First-principles data

Crystal & Symmetry & Method & Formation energy [eV/atom] \\
\hline
hexagonal PtCu & #187 & SCAN & -0.2 \\